- α-cristobalite SiO2(101) with 4.9 single silanols per nm², C atom (in C4H11OSi; bonded to 3 H and C) of the adsorbed product of the step O-H* + SiMe3(OEt) → O-SiMe2(OEt)* + CH4, coverage 0.61 per nm²: HSE06 ΔSCF on r²SCAN+rVV10 geometries (remark: its lab check passed, but had no case like this; the product may have lower forms) EB(C 1s) (adsorbate-free surface E_vac = 0, calibrated to one experimental line) 290.74 eV
- La on Si's site in a stack of amorphous SiO₂ between Ru(0001) electrodes with 1.1 more O per nm², 2.8 Å from the electrode's outer plane at interface 1, at a site bonded to 4 O, 10.5×10¹³ per cm²: PBEsol (remark: one site in one model; includes another atom's leaving its site; not checked against measurements) formation energy at the electrode's Fermi level (against double hcp La and Si) -1.93 eV
- bare m-HfO₂(1̄11) surface, etch step PF3(g) → F (on 1 Hf) + PF2 (on 2 Hf and 1 O) (PF3 breaking its P-F bond), 1.31 nm² cell: RPBE//r²SCAN+rVV10 (remark: not checked against measurements; the path starts from an adduct) reactant adsorption energy before reaction (negative means binding) 0.04 eV
- alpha-Al2O3 (R-3c), Fe on Al's site, charge 0, spin 5/2, about C3 symmetry, nucleus: Al with 6 O at 1.84 to 1.97 Å, 3.22 Å from the atom with the most spin, mean of 3 alike: DD-PBE0 on HSE06 geometries ²⁷Al CQ 2.10 MHz, Voronoi atomic spin population ρ 0.003 electrons
- bare TiN(100) slab, (2,4-dimethylpentadienyl)(ethylcyclopentadienyl)ruthenium adsorbed on a full inhibitor layer of butylphosphonic acid (bound by BuPO3H2 → PC4H10O3* + ½ H2; 5.6 per nm²), less one molecule per cell,, 1.78 nm² cell: rev-vdW-DF2//r²SCAN+rVV10 (remark: not checked against measurements) molecular E_ads, negative for exothermic adsorption -0.61 eV
- surface reaction CHCHCO_ads → CCHCO_ads + H_ads on single-crystal Ru(0001): harmonic transition-state theory on r²SCAN+rVV10//rev-vdW-DF2 (remark: the same calculation in rev-vdW-DF2 missed its lab check on barriers) log10 of the forward rate constant in s⁻¹ at 200 °C 10.2, log10 of the forward rate constant in s⁻¹ at 300 °C 10.7, log10 of the forward rate constant in s⁻¹ at 400 °C 11.1, log10 kb (s⁻¹ per site, unit coverages) at 300 °C 7.9
- gas-phase dissociative ionization e⁻ + HfCl3(NEtMe) → HfCl3 + NEtMe⁺ (rearranged) + 2 e⁻: PBE0-D3(BJ)//ωB97X-D3(BJ) (remark: not checked against measurements) 0 K thermochemical limit for the reaction 9.39 eV
- SiH₂N(CH₃)₂ adspecies on the Si termination of NiSi₂(111): rev-vdW-DF2 Bader charge on the adsorbate (net) -0.24 e, ΔΦ_ads at an area of 1.15 nm² per adsorbate -0.83 eV, largest harmonic frequency of the adsorbed species 3037 cm^-1
- fluorite-type CoSi₂ (Fm3̄m), nearest-neighbor v_Co–Pt_Co pair, in the lowest form on its migration path: r²SCAN (remark: a rival form or path lies close; not checked against measurements) V_rel 4.8 Å^3
- an isolated pair of neutral Be and F atoms, lowest electronic state found: scalar-relativistic r²SCAN highest occupied molecular orbital energy at a separation of 0.25 Å -3.43 eV, highest occupied molecular orbital energy at a separation of 0.3 Å -3.20 eV, highest occupied molecular orbital energy at a separation of 0.35 Å -3.06 eV, highest occupied molecular orbital energy at a separation of 0.4 Å -2.96 eV, highest occupied molecular orbital energy at a separation of 0.45 Å -2.56 eV, highest occupied molecular orbital energy at a separation of 0.5 Å -3.19 eV
- NbNiGe (Pnma), r2SCAN structure, axes b < a < c: r²SCAN + Boltzmann transport with a constant relaxation time (remark: this method missed its lab check on Hall coefficients for a constant mean free path; so anisotropic that a polycrystal's value can lie far from the mean) weak-field ordinary Hall coefficient at 295 K with the magnetic field along the a axis -2.29 ×10⁻¹⁰ m³/C, ordinary Hall coefficient R0 at 295 K in a weak field parallel to b (negative for electron-like carriers) 0.315 ×10⁻¹⁰ m³/C, weak-field ordinary Hall constant at 295 K for a c-axis field (positive if hole-like) -4.01 ×10⁻¹⁰ m³/C, 295 K ordinary Hall coeff. (low field, avg. over directions, − for electrons, + for holes) -2.00 ×10⁻¹⁰ m³/C
- the gas-phase dissociation TaCl4(OH) → TaCl4 + OH: ωB97M-V//ωB97X-D3(BJ) (remark: not checked against measurements) bond dissociation energy at 0 K 4.28 eV
- the gas-phase reaction ZrCp2Cl2 + HF → ZrCpFCl2 + CpH: transition-state theory on CCSD(T)//PBE0-D3(BJ) (remark: not checked against measurements; the barrier from the reactants' complex may be much higher) log10 of the rate per molecule in s⁻¹ at a co-reactant partial pressure of 100 Pa and 200 °C -9.0, log10 of the rate per molecule in s⁻¹ at a co-reactant partial pressure of 100 Pa and 300 °C -7.0, log10 of the rate per molecule in s⁻¹ at a co-reactant partial pressure of 100 Pa and 400 °C -5.6
- hydrogen-passivated Si₀.₅Ge₀.₅(100)-2×1 surface (one H on each dimer atom), Ge atom (in Cl3Ge; bonded to 3 Cl, and to Ge of the surface) of reacted GeCl4 (split into Cl3Ge (on Ge) and Cl (on Si)), coverage 0.82 per nm²: r²SCAN ΔSCF on r²SCAN+rVV10 geometries (remark: its lab check passed, but had no case like this; one random arrangement of the alloy; a 3p hole stands in for the 3d one; other products may be lower) EB(Ge 3d5/2) (adsorbate-free surface E_vac = 0, calibrated to one experimental line) 35.88 eV, ΔBE(Ge 3d5/2) vs. the substrate peak 2.25 eV, initial-state Ge 3d5/2 chemical shift referenced to the substrate signal 1.51 eV, core-hole screening contribution to the Ge 3d5/2 BE shift relative to the substrate signal 0.74 eV
- bare Cu(111), C atom (bonded to 3 H and C) of intact adsorbed EtCOOH, coverage 1.14 per nm²: r²SCAN ΔSCF on r²SCAN+rVV10 geometries (remark: not checked against measurements; the hole is probably overscreened in this small cell; a charge-transfer final state, so the main line may lie higher) C 1s binding energy shift relative to C bonded to 3 H and C in gas-phase propionic acid, after adding the work function of the adsorbate-free surface -0.12 eV, final-state (screening) part of the C 1s shift (relative to C bonded to 3 H and C in gaseous EtCOOH, after adding the adsorbate-free surface's work function) -1.11 eV
- CH₂NH₂* → CHNH₂* + H* on the Al-terminated RuAl(100) surface: rev-vdW-DF2 (remark: not checked against measurements) reaction energy at infinite separation of the adsorbed species 1.13 eV
- gas-phase ion-pair formation e⁻ + MoO2Cl(OMe) → MoO2(OMe)⁺ + Cl⁻ + e⁻: CCSD(T)//ωB97X-D3(BJ) (remark: not checked against measurements; some of this molecule's thresholds have a large triples correction) 0 K thermochemical limit for the reaction 9.30 eV
- reaction of [Zn(H₃SiO₄)(H₂O)₅]⁺ with H₃SiO₄⁻ in water yielding dissolved [Zn(H₃SiO₄)₂(H₂O)₃] plus 2 H₂O, ligand, in any protonation state: silicate: PBE0-D3(BJ)/SMD//B3LYP-D4 with 12 explicit outer waters (remark: the same calculation in ωB97M-V/SMD missed its lab check; the method's mean absolute error on like measurements is 2.2 log units) decadic logarithm of the complexation constant at 25 °C 4.4
- AlSb (F4̄3m), intrinsic stacking fault (ISF) on (111), under 3% compressive strain along the plane's normal, counting the work against that constant stress: PBEsol on r²SCAN geometries (remark: not checked against measurements) planar fault energy 33.7 mJ/m²
- amorphous In-Ga-Zn oxide (In:Ga:Zn = 3:2:1), Ga atom (neighbours O at 1.82, 1.87, 1.88 and 1.90 Å; nearest metal Zn at 2.99 Å; 2.31 Å from the defect) at an O vacancy (charge +1; the missing O was bonded to 2 In and 2 Ga; nearest metals In at 2.1 Å, Ga at 2.3 Å, In at 2.3 Å, Ga at 2.4 Å and In at 3.0 Å): HSE06 on r²SCAN geometries (remark: a learned potential made the glass; it may ionize in a larger cell; this form is never the stable one in HSE06) Ns↑ − Ns↓ in the atom's PAW sphere 0.005 electrons, p-orbital spin population in the atom's PAW sphere 0.003 electrons, net spin of d character in the atom's projector augmented-wave sphere 0.003 electrons
- amorphous mixed oxide of indium, gallium and zinc in the atomic proportions 2:2:1, O atom (bonded to 1 In, 1 Ga and 2 Zn at 1.96 to 2.26 Å), defect-free, quenched sample 4: r²SCAN (remark: such values missed their lab check; a learned potential made the glass) C_Q(¹⁷O) 1.45 MHz, ηQ 0.79
- amorphous mixed oxide of indium, gallium and zinc in the atomic proportions 1:1:2, H atom (neighbours In at 1.79 Å (which has 3 O), Zn at 1.91 Å (3 O); nearest O at 2.91 and 2.93 Å) at an O vacancy holding two H (charge 0; as two H on metals; the missing O was bonded to 1 In, 1 Ga and 2 Zn; nearest metals In at 1.9 Å, Zn at 2.4 Å, Zn at 2.4 Å, Ga at 2.7 Å and Zn at 3.4 Å): r²SCAN (remark: such values missed their lab check, which had only other elements; a learned potential made the glass; includes a lasting rearrangement of the glass) ²H QCC (C_Q) 0.051 MHz, ηQ 0.40
- cyclo[CH₂CH₂CH₂CH₂CH₂CH₂]* on Si-terminated TiSi(210) (b < c < a setting): r²SCAN+rVV10//rev-vdW-DF2 (remark: the same calculation in rev-vdW-DF2 missed its lab check) adsorption energy E_ads (negative = bound) -0.63 eV, energy of formation from CH₄(g) and H₂(g) 3.72 eV
- beta-Si₃N₄ (P6₃/m), Cr_Si defect, charge -1, spin 3/2, about Cs symmetry, nucleus: Si with 4 N at 1.68 to 1.74 Å, 3.1 Å from the atom with the most spin: r²SCAN on HSE06 geometries (remark: the isotropic part lacks core polarization) isotropic hyperfine interaction with the ²⁹Si nucleus -5.82 MHz, anisotropic ²⁹Si hyperfine constant b (A∥ = a + 2b) -0.58 MHz
- clean Ta(110) surface, Al atom (bonded to 4 Ta of the surface) of reacted AlCl3 (split into Al (on Ta) and 3 × Cl (on Ta)), coverage 0.81 per nm²: r²SCAN+rVV10 (remark: other products may be lower) shortest Al–Ta bond length to the surface 2.62 angstrom, longest adsorbate–surface Al–Ta bond 3.03 angstrom, height above the topmost non-hydrogen atom of the adsorbate-free surface 1.9 angstrom
- second transition state in the aqueous oxidation of the Ge-Ge bond of GeH2(OH)-GeH3 (a cluster model of germanium) by H2O2, 3 further explicit waters, etchant at 1 mol/L, multistep oxidation; at this point: Ge-O forms, Ge-Ge breaks and O-O breaks: ωB97M-V/SMD//B3LYP-D4 Wiberg bond index (WBI) for the Ge-Ge bond to the departing group 0.75, IAO charge on the central Ge atom 0.79 e, partial charge on the leaving germanium from intrinsic atomic orbital analysis 0.24 e
- Nb₃Be₂ (P4/mbm), r2SCAN structure: HSE06 + Boltzmann transport with a constant mean free path (remark: the same calculation in r2SCAN missed its lab check) apparent charge-carrier density from the modulus of the mean Hall constant at 295 K 2.94 ×10²² cm⁻³, Hall mobility μH at 295 K per nanometer of mean free path 2.15 cm² V⁻¹ s⁻¹
- monoclinic ZrO₂(1̄11), hydroxylated (4.5 bridging OH per nm²), reaction [C6H5N]H* + Hf(NMe2)4 → [C6H5N]Hf(NMe2)3* + HNMe2 (Hf(NMe2)4 = tetrakis(dimethylamido)hafnium) at a full inhibitor layer of aniline (bound by aniline + OH* → C6H6N* + H2O; 2.3 per nm²), less one molecule per cell,, 1.33 nm² cell, gas at 10 Pa: transition-state theory on ωB97M-V//r²SCAN+rVV10 (remark: not checked against measurements; from a constrained structure, not a true saddle; the top may be a constrained point on the way into the layer; with estimated vibrations) log10 of net reaction events per site per second at 150 °C, disregarding competing reactions 3.7, log10 of net reaction events per site per second at 250 °C, disregarding competing reactions 1.7, log10 of net reaction events per site per second at 350 °C, disregarding competing reactions 0.2
- Al(C₂H₅)₂Cl(ads) → Al(C₂H₅)₂(ads) + Cl(ads) on NiAl(110) with mixed Al/Ni termination: harmonic transition-state theory on optB88-vdW//rev-vdW-DF2 (remark: the same calculation in rev-vdW-DF2 missed its lab check on barriers; no saddle was found on the path) log10 of the forward rate constant in s⁻¹ at 200 °C 10.9, log10 of the forward rate constant in s⁻¹ at 300 °C 11.4, log10 of the forward rate constant in s⁻¹ at 400 °C 11.8, log10 kb (s⁻¹ per site, unit coverages) at 300 °C 13.1, reactive sticking coefficient at 300 °C (log10) 0.0
- clean Si(001)-2×1 at an in-plane strain of −1.5%, neutral In atom on Si's site, 2.29 nm² cell: rev-vdW-DF2//r²SCAN+rVV10 (remark: r2SCAN+rVV10 missed its lab check; includes a rearrangement of the surface; may include the trapping of the dopant's carrier) ΔE_seg (L9 → L4, sub-dimer-row site), <0 favourable -0.38 eV
- P-doped wurtzite Al₀.₇₅Sc₀.₂₅N (8.33% anion substitution), stress-free, one quasi-random Al36Sc12P4N44 cell: r²SCAN+rVV10 (remark: this method missed its lab check) electromechanical coupling coefficient k_t² 13.4 %
- H/Si(001)-(2×1) (fully covered apart from the reacting sites), band of the twist of BH2 bonded to two Si (mixed with the wag of H bonded to B and Si; one mode per cell) at the reacting site after the step B2H6(g) → BH3* + BH3(g) (at the two atoms of one dimer (bare Si and bare Si)), 2.4 nm² cell: rev-vdW-DF2 (remark: not checked against measurements; the product may have lower forms) IR band intensity per simulation cell (electric field along the surface normal) 0.0 km/mol